First-principles data

Crystal  Symmetry  Case  Method  Result
As4Ca2MnPd3  P-4m2  -  r2SCAN meta-GGA  log moment slope with log volume 0.41; hydrostatic bulk modulus 87.5 GPa
At6Cs2LiY  Fm-3m  -  r²SCAN shifted to the HSE06 gap + spin-orbit coupling  refractive index at long wavelengths 2.12; electronic permittivity 4.50; refractive index at 589 nm 2.27; Abbe number 8.3; onset of direct absorption at 1 per μm 2.95 eV; theoretical onset above band gap 0.05 eV
Cd2Cs3F9Sn  P-3m1  Sn-119 Mossbauer data  r2SCAN meta-GGA  isomer shift against CaSnO3 or SnO2 (Sn) 4.46 mm/s; quadrupole splitting (Sn) 0.03 mm/s; field gradient Vzz (Sn) -0.33 ×10²¹ V/m²; field gradient's asymmetry (Sn) 0.00
MgO6PtSb  P-31c  -  r2SCAN meta-GGA  electrons per atom (filled shells, O 2p) 5.0; band centre from the Fermi level (filled shells, O 2p) -3.24 eV
Co4NiS8V  R3m  -  r2SCAN meta-GGA  hole mass (in the ab plane) 1.7 m_e; hole mass (along c) 1.4 m_e
ScMg2Ga  P4/mmm  -  r2SCAN meta-GGA  colour CIELAB (L*) 79; colour CIELAB (a*) 0.00; colour CIELAB (b*) 2; colour CIELAB (C*) 2
Pd3Au2In2  C2/m  -  r2SCAN meta-GGA  electrons per atom (filled shells, Pd 4d) 9.4; band centre from the Fermi level (filled shells, Pd 4d) -2.64 eV; electrons per atom (filled shells, Au 5d) 9.6; band centre from the Fermi level (filled shells, Au 5d) -4.75 eV; electrons per atom (filled shells, In 5s) 1.1; band centre from the Fermi level (filled shells, In 5s) -6.33 eV
SrCaAl2  Amm2  -  r2SCAN meta-GGA  unscreened plasma energy of free electrons 3.31 eV; least unscreened plasma energy over polarisations 2.62 eV; lowest plasmon 10.94 eV; plasmonic quality −ε1/ε2 at 633 nm 0.20; sunlight absorbed by an opaque piece 47 %; daylight through a 10 nm film 39 %